Calculated properties

a free-standing ZrO2 slab (parent phase: polar orthorhombic Pca21, orientation: (101), cation layers: 8) (polar axis [001], adsorbed species: OH⁻ (positive face) and H⁺ (negative face), 2 each per 37 Å²) was studied in r²SCAN+rVV10 (remark: not checked against measurements; it may have no barrier to the lower form; sensitive to the arrangement of H; only metastable), where its vacuum-level shift on going from the negatively to the positively polarised face equals 0.24 eV and its ΔIP vs. bare film (bulk VBM reference, mean of both surfaces) equals -1.23 eV.
Within r²SCAN+rVV10, a free-standing HfO2 slab (parent phase: polar orthorhombic Pca21, orientation: (001), cation layers: 2) (2 adsorbed H2O per face in a 26 Å² cell, negative face given 1 H⁺ taken from the positive face, polar direction c) (remark: not checked against measurements; sensitive to the arrangement of H) is found to have a vacuum-level shift on going from the negatively to the positively polarised face of -0.15 eV.
a free-standing Hf0.5Zr0.5O2 slab (parent phase: polar orthorhombic Pca21, orientation: (111), cation layers: 5) (4 H2O adsorbed for every 45 Å² of each face, alternately stacked Hf and Zr planes, polar direction parallel to c) was studied in r²SCAN+rVV10 (remark: not checked against measurements; some molecules are loosely bound and turn easily; sensitive to the arrangement of H), where its vacuum-level shift on going from the negatively to the positively polarised face equals -1.45 eV and its ΔIP vs. bare film (bulk VBM reference, mean of both surfaces) equals -1.43 eV.